{"formula": "otherwise passivated Si(110):H surface", "case": "reaction SnH3* + H* → SnH2* + H2(g) (elimination from an adsorbed fragment; the group's H leaves with the other site's H) at two bonded surface atoms (Si-SnH3 and Si-H), 1.25 nm² cell", "xc": "HSE06-D3(BJ)//r2SCAN+rVV10 with a CCSD(T) cluster correction", "remark": "not checked against measurements; the path's product lies well above the lowest", "reverse activation energy relative to the adsorbed products [eV]": 0.20}